Computed values

- MgGeO$_{3}$ (magnesium metagermanate) (space group R3), ordered R3 structure with 62% unlike-atom pairs: SevenNet-0 (machine-learned potential) ΔE relative to the R$\bar{3}$ ordered structure (25% unlike pairs) 109.9 meV per atom